{"formula": "trigonal CuZnO2", "sg": "P3m1", "case": "N substituting for O (N_O) (site 3 of 6), 1 out of 18", "xc": "vdW-DF2", "electronic density of states near the Fermi level (within about 0.4 eV) [states/eV per atom]": 0.730}
{"formula": "monoclinic HfTiS2Se2", "sg": "Pm", "case": "atomically thin sheet, layer number N = 1", "xc": "r2SCAN+rVV10", "electron affinity (EA) [eV]": 5.50}
{"formula": "rhombohedral In3AlO6", "sg": "R3", "xc": "DFT (PBEsol)", "B0 [GPa]": 178}
{"formula": "SnSi3Ge4", "sg": "P-43m", "xc": "DFT (PBEsol)", "B0 [GPa]": 72}
{"formula": "monoclinic InGaAs2", "sg": "Cm", "xc": "HSE03", "computed band-gap energy [eV]": 0.33, "measured": "Ga0.5In0.5As (alloy): band gap 0.8 eV (polycrystal, 100 K, direct, n = 5e16 to 2.5e18 cm-3, photoconductivity)"}
{"formula": "cubic BAs", "sg": "F-43m", "xc": "HSE06@PBE", "computed minimum direct energy gap [eV]": 4.076, "measured": "smallest direct gap 4.12 eV (298 K, ellipsometry)"}
{"formula": "Ba3TiFe2O9", "sg": "P-3m1", "case": "neutral O vacancy (site 2 of 3), 30-atom cell", "xc": "DFT (PBEsol)", "average outward breathing displacement of the defect's nearest neighbours [Å]": 0.199, "maximum change in position of a host atom [Å]": 0.224}
{"formula": "tetragonal In2AsN", "sg": "P-4m2", "case": "Si substituting for N (Si_N), doped with 25% silicon", "xc": "DFT (PBEsol)", "electronic density of states near the Fermi level (within about 0.4 eV) [states/eV per atom]": 0.254}
{"formula": "(10-10) wurtzite MgO surface", "case": "film 5.7 angstroms in thickness", "xc": "hybrid DFT (HSE06)", "computed band-gap energy [eV]": 4.40, "measured": "bulk MgO (Fm-3m): band gap 7.7 eV (direct, optical)"}
{"formula": "CaBe2Ge2", "sg": "P4/nmm", "case": "(100) surface, 8.1 Å film", "xc": "MACE-MPA-0 (machine-learned potential)", "surface energy [J m⁻²]": 0.80}
{"formula": "monoclinic InGa3Al2As2Sb4", "sg": "Cm", "xc": "revPBE", "remark": "doubtful: it includes the strain energy of another functional's geometry", "Ga2AlAsSb2–In2AlAsSb2 mixing energy (Cm endmembers as reference) [meV atom⁻¹]": 0.518}
{"formula": "(10-10) hexagonal CuSe surface", "sg": "P63/mmc", "case": "film 6.7 angstroms in thickness", "xc": "DFT (PBE)", "surface energy [J m⁻²]": 0.35}
{"formula": "HfO2", "sg": "Pca21", "case": "(100) surface, 7.8 Å film", "xc": "r2SCAN+rVV10", "IP [eV]": 7.53}
{"formula": "tetragonal SnSi4C5", "sg": "I-4", "case": "neutral C on the Si site (C_Si), 40-atom cell, chemical potentials of the pure elements", "xc": "DFT (PBEsol)", "formation energy E_f [eV]": 3.72}
{"formula": "(100) marcasite-type CuSe2 surface", "case": "film 7.4 angstroms in thickness", "xc": "optB88-vdW", "remark": "doubtful: it includes the strain energy of another functional's geometry", "surface energy [J m⁻²]": 0.58}
{"formula": "monoclinic In6TeSSe4", "sg": "Cm", "case": "atomically thin sheet, 2L", "xc": "SevenNet-l3i5+D3(BJ) (machine-learned potential)", "cleaving energy [J m⁻²]": 0.26}
{"formula": "InBAsP", "sg": "Pmn21", "case": "(100) surface, 3.7 Å film", "xc": "HSE06@PBE", "IP [eV]": 5.81}
{"formula": "HfTa2Ge4Si2", "sg": "P2", "xc": "PET-OMat-S (machine-learned potential)", "formation energy per atom [eV/atom]": -0.34}
{"formula": "cubic Co4AlSiO8", "sg": "F-43m", "xc": "DFT (PBEsol)", "formation energy per atom [eV/atom]": -1.61}
{"formula": "(10-10) wurtzite ZnS surface", "sg": "P63mc", "case": "film 13.3 angstroms in thickness", "xc": "DFT (PBE)", "IP [eV]": 6.01, "measured": "ZnS (phase not stated): ionisation energy 7.6 eV"}
{"formula": "(001) tetragonal LiAlO2 surface", "sg": "P41212", "case": "film 11.0 angstroms in thickness", "xc": "revTPSS", "computed minimum direct energy gap [eV]": 4.032}
{"formula": "(110) monoclinic Sn7S2Se5 surface", "sg": "C2/m", "case": "film 8.1 angstroms in thickness", "xc": "DFT (r2SCAN)", "remark": "doubtful: it includes the strain energy of another functional's geometry", "surface energy [J m⁻²]": 0.20}
{"formula": "K2Pb2Si2O7", "sg": "P-3", "case": "(10-10) surface, 14.9 Å film", "xc": "DFT (PBE)", "computed minimum direct energy gap [eV]": 3.160}
{"formula": "(110) tetragonal MnNi2 surface", "sg": "I4/mmm", "case": "film 7.5 angstroms in thickness", "xc": "DFT (PBE)", "electronic density of states near the Fermi level (within about 0.2 eV) [states/eV per atom]": 1.107, "near-EF spin polarization [%]": -31.90, "largest local magnetic moment (spin contribution) [Bohr magnetons]": 3.744}
{"formula": "(0001) hexagonal VSi2 surface", "case": "film 6.3 angstroms in thickness", "xc": "RPBE", "net magnetization [μB per atom]": 0.33}
{"formula": "rhombohedral RbLaS2", "sg": "R-3m", "case": "neutral La on the Rb site (La_Rb), biaxially strained by -2% in the (0001) plane, cell of 28 atoms", "xc": "PBE+D4", "remark": "doubtful", "M_tot per cell [Bohr magnetons]": 0.000}
{"formula": "(001) B1 HfC surface", "case": "film 9.3 angstroms in thickness", "xc": "DFT (r2SCAN)", "E_vac − EF [eV]": 4.01, "measured": "HfC (Fm-3m): work function 3.47 eV (298 K)"}
{"formula": "ZrSiO4", "case": "(001) film, about 8 Å thick, with S for the outermost O", "xc": "DFT (PBEsol)", "IP [eV]": 5.95}
{"formula": "(110) L10 CoPt surface", "case": "film 11.3 angstroms in thickness", "xc": "DFT (PBE)", "net magnetization [μB per atom]": 1.16}
{"formula": "orthorhombic CoCuInSb", "sg": "Pmn21", "case": "Mg substituting for In (Mg_In), 1 out of 8", "xc": "DFT (PBE)", "electronic density of states near the Fermi level (within about 0.4 eV) [states/eV per atom]": 0.617}
{"formula": "(11-20) trigonal ZnSiN2 surface", "sg": "P3m1", "case": "film 6.1 angstroms in thickness", "xc": "HSE06@PBE", "electron affinity (EA) [eV]": 3.63}
{"formula": "rhombohedral MoSiC2", "sg": "R3m", "case": "Ta substituting for Mo (Ta_Mo), doped with 25% tantalum", "xc": "optB88-vdW", "electronic density of states near the Fermi level (within about 0.4 eV) [states/eV per atom]": 0.422}